Computed values

trigonal ordered CuS$_{0.25}$Se$_{0.25}$Te$_{0.5}$ (P3m1), biaxially strained by +3% in the (10$\bar{1}$0) plane by MACE-MPA-0 (machine-learned potential) -> strain energy per atom 6.999 meV/atom, average in-plane stress (tensile positive) 1.681 GPa
Mo$_{2}$GaC MAX phase (P6$_{3}$/mmc), -1% [1$\bar{1}$00] uniaxial strain by PET-OMat-S (machine-learned potential) -> strain energy per atom 0.886 meV/atom, uniaxial stress (tension positive) -2.097 GPa
Ti6Ga2C (P4/mmm), +2% uniaxial strain along [001], other dimensions held by PET-MAD-S 1.6 (machine-learned potential) -> strain energy per atom 2.575 meV/atom, uniaxial stress (tension positive) 2.678 GPa
trigonal ordered Sn$_{0.25}$Ge$_{0.625}$Si$_{0.125}$ (P3m1), -1.5% [0001] uniaxial strain by AM05 -> strain energy per atom 2.080 meV/atom, uniaxial stress (tension positive) -1.734 GPa
monoclinic RbTaSCl$_{4}$ (C2), biaxially strained by +2% in the (010) plane by DFT-PBEsol -> strain energy per atom 1.168 meV/atom, average in-plane stress (tensile positive) 0.329 GPa
orthorhombic NaBO$_{2}$ (sodium metaborate) (Cmc2$_{1}$), -1.5% [010] uniaxial strain by PET-OMat-S+D3(BJ) (machine-learned potential) (remark: doubtful: it relaxed to a cell whose proportions differ from the given one's by over 8%) -> strain energy per atom 0.575 meV/atom, uniaxial stress (tension positive) -0.866 GPa
tetragonal Cs$_{2}$GeCl$_{5}$I (I4mm), biaxially strained by +0.75% in the (110) plane by BEEF-vdW -> strain energy per atom 0.076 meV/atom, average in-plane stress (tensile positive) 0.099 GPa
zinc-blende magnesium selenide, biaxially strained by +2.4% in the (001) plane by DFT (LDA) -> strain energy per atom 3.421 meV/atom, average in-plane stress (tensile positive) 0.888 GPa
rhombohedral ordered In$_{0.75}$Al$_{0.25}$P$_{0.25}$As$_{0.75}$ (R3m), +3% [1$\bar{1}$00] uniaxial strain, lateral dimensions fixed by r2SCAN+D4 -> strain energy per atom 8.256 meV/atom, uniaxial stress (tension positive) 3.314 GPa
hexagonal LaInO$_{3}$ (lanthanum indate) (P6$_{3}$/mmc), biaxially strained by -2.4% in the (0001) plane by PET-OMat-S (machine-learned potential) -> strain energy per atom 10.73 meV/atom, average in-plane stress (tensile positive) -4.680 GPa
MgZn2Se3 (I-4m2), -3% biaxial strain in the (001) plane, other dimensions held by DFT-r2SCAN -> strain energy per atom 18.81 meV/atom, average in-plane stress (tensile positive) -4.409 GPa
Si2N2O (Cmc21), -1.6% biaxial strain in the (100) plane by DFT-r2SCAN -> strain energy per atom 5.550 meV/atom, average in-plane stress (tensile positive) -4.687 GPa
triclinic ordered In$_{2}$STe$_{1.5}$Se$_{0.5}$ (P1), +2% biaxial strain in (010), no Poisson relaxation by DFT-PBEsol -> strain energy per atom 3.980 meV/atom, average in-plane stress (tensile positive) 0.956 GPa
Ag2AsS3 (Imm2), -1.5% biaxial strain in the (100) plane by DFT-PBEsol -> strain energy per atom 2.681 meV/atom, average in-plane stress (tensile positive) -1.336 GPa
monoclinic AgNCO (P2$_{1}$/m), -4.5% [100] uniaxial strain, lateral dimensions fixed by r2SCAN+D3(BJ) -> strain energy per atom 3.581 meV/atom, uniaxial stress (tension positive) -1.982 GPa
In4GaP3Sb2 (R3m), +0.8% biaxial strain in the (11-20) plane by BLYP+D3 -> strain energy per atom 1.098 meV/atom, average in-plane stress (tensile positive) 0.719 GPa
monoclinic SnPbGe$_{3}$Si$_{3}$ (Pm), biaxially strained by +0.8% in the (001) plane by SevenNet-0 (machine-learned potential) -> strain energy per atom 0.695 meV/atom, average in-plane stress (tensile positive) 0.533 GPa
tetragonal BeCdSi$_{2}$As$_{4}$ (I$\bar{4}$), -0.75% [001] uniaxial strain by DFT-PBEsol -> strain energy per atom 0.284 meV/atom, uniaxial stress (tension positive) -0.570 GPa
orthorhombic scandium indium nitride (Sc$_{2}$InN$_{3}$) (Immm), +2% [100] uniaxial strain by DFT-r2SCAN -> strain energy per atom 4.917 meV/atom, uniaxial stress (tension positive) 6.797 GPa
trigonal cadmium mercury telluride (CdHg$_{5}$Te$_{6}$) (P3m1), +0.8% [0001] uniaxial strain by DFT-r2SCAN -> strain energy per atom 0.361 meV/atom, uniaxial stress (tension positive) 0.414 GPa
monoclinic In$_{4}$BAs$_{2}$PSb$_{2}$ (Cm), -2.4% biaxial strain in (001), no Poisson relaxation by DFT-r2SCAN -> strain energy per atom 14.33 meV/atom, average in-plane stress (tensile positive) -3.759 GPa
Al1 In1 O6 W1 (P-31c), +1% equibiaxial strain in (0001) by MACE-MPA-0 (machine-learned potential) -> strain energy per atom 2.429 meV/atom, average in-plane stress (tensile positive) 3.365 GPa
CsH2I (Pmmn), +2.4% biaxial strain in the (001) plane by DFT-PBEsol -> strain energy per atom 1.724 meV/atom, average in-plane stress (tensile positive) 0.365 GPa
tetragonal LaTaO$_{4}$ (lanthanum tantalate) (I4$_{1}$/a), biaxially strained by +3.6% in the (001) plane by DFT-r2SCAN -> strain energy per atom 26.22 meV/atom, average in-plane stress (tensile positive) 7.607 GPa
rhombohedral ZnSiN$_{2}$ (zinc silicon nitride) (R$\bar{3}$m), +1% [11$\bar{2}$0] uniaxial strain, lateral dimensions fixed by DFT-r2SCAN -> strain energy per atom 1.432 meV/atom, uniaxial stress (tension positive) 5.468 GPa
2H-tungsten disulphide, +2% [1$\bar{1}$00] uniaxial strain, lateral dimensions fixed by MACE-MPA-0+D3(BJ) (machine-learned potential) -> strain energy per atom 5.690 meV/atom, uniaxial stress (tension positive) 4.945 GPa
tetragonal Bi$_{2}$OS$_{2}$ (P4/nmm), biaxially strained by +3% in the (001) plane by rVV10 -> strain energy per atom 19.65 meV/atom, average in-plane stress (tensile positive) 4.418 GPa
trigonal Al$_{3}$P$_{2}$Sb (P3m1), -1.6% [11$\bar{2}$0] uniaxial strain by DFT-PBEsol -> strain energy per atom 2.002 meV/atom, uniaxial stress (tension positive) -1.702 GPa
tetragonal silver cadmium iodide (I$\bar{4}$2m), biaxially strained by +1.2% in the (100) plane by vdW-DF-cx -> strain energy per atom 0.484 meV/atom, average in-plane stress (tensile positive) 0.186 GPa
orthorhombic rubidium beryllium chloride (RbBeCl$_{3}$) (Cmc2$_{1}$), +2.4% [001] uniaxial strain by DFT-PBEsol -> strain energy per atom 1.448 meV/atom, uniaxial stress (tension positive) 0.705 GPa
GaN (gallium(III) nitride), under +4.5% shear between [11$\bar{2}$0] and [1$\bar{1}$00] by Tersoff (force field) -> strain energy per atom 6.714 meV/atom, shear stress τ 4.239 GPa
zinc-blende CdS (F-43m), +4.5% shear strain between [110] and [001] by Stillinger-Weber (force field) -> strain energy per atom 7.305 meV/atom, shear stress τ 2.092 GPa